- tetragonal MgCu2SbS4 (space group I-42m, tetragonal): DFT-PBEsol N(E) within ~0.4 eV of EF 0.318 states/eV per atom
- tetragonal Ti3MnRh2 (space group P4/mmm, tetragonal), V_Ti^0 center (8-fold site), 24 atoms/cell: DFT (r2SCAN) N(E) within ~0.4 eV of EF 0.441 states/eV per atom
- cubic Ta6SnPb (space group F4132, cubic): BEEF-vdW N(E) within ~0.4 eV of EF 0.973 states/eV per atom
- NiAs-type IrSb, Ru_Ir center, 1 out of 24: optB86b-vdW N(E) within ~0.4 eV of EF 0.500 states/eV per atom
- HfRhGe (space group P31m), neutral Rh-on-Hf antisite, 27-atom cell: hybrid DFT (HSE06) N(E) within ~0.4 eV of EF 0.382 states/eV per atom
- cubic LaScAl2 (space group Fm-3m, cubic): DFT (r2SCAN) N(E) within ~0.4 eV of EF 0.450 states/eV per atom
- hexagonal Zr3O (space group P6322, hexagonal), Re_Zr center, 1 out of 18: TM N(E) within ~0.4 eV of EF 0.661 states/eV per atom
- orthorhombic ordered Mn2Co3Si0.5Ge0.5 (space group Amm2, orthorhombic): vdW-DF2 N(E) within ~0.4 eV of EF 0.581 states/eV per atom, spin polarization P close to the Fermi level 68.25 %, largest atomic spin magnetic moment 3.055 μ_B
- orthorhombic HfFe6Ga6 (space group Immm, orthorhombic): DFT (r2SCAN) N(E) within ~0.4 eV of EF 0.458 states/eV per atom, spin polarization P close to the Fermi level 1.37 %, largest atomic spin magnetic moment 2.548 μ_B
- tetragonal LaCu2GaGe (space group P4/nmm, tetragonal), Al_Ga center, 12.5% Al doping: N12 N(E) within ~0.4 eV of EF 0.448 states/eV per atom
- Au, Mo_Au center, 1 out of 27: HLE17 N(E) within ~0.4 eV of EF 0.261 states/eV per atom, spin polarization P close to the Fermi level -11.73 %, net spin magnetisation per cell 3.676 μ_B, largest atomic spin magnetic moment 3.288 μ_B
- tetragonal Y2PtAg (space group P4/mmm, tetragonal), Ag_Pt^0 center, 32 atoms/cell: DFT (r2SCAN) N(E) within ~0.4 eV of EF 0.634 states/eV per atom